compound & symmetry & system & functional & work function [eV] \\
\hline
Fe4Co3 & R-3m & (10-17) surface & r²SCAN & 4.9 \\